Calculations on the Mn-Cu-Al compound MnCuAl₂ (P4/mmm) with DFT (r2SCAN) yield a magnetic moment per atom of 0.00 μB per atom.

With DFT (r2SCAN), we obtain for lithium zinc oxide (Li₆ZnO₄) (P4₂/nmc) a magnetic moment per atom of 0.00 μB per atom.